Simulation summary

C₂H₁₂Ga₂N₂ (space group P2₁/c), external pressure of 2 GPa by TM -> theoretical smallest direct gap 4.719 eV
O4 Pb1 Pt1 (space group P2/m), lattice fixed to that of SnPtO₄ by DFT-HSE06 -> theoretical smallest direct gap 2.176 eV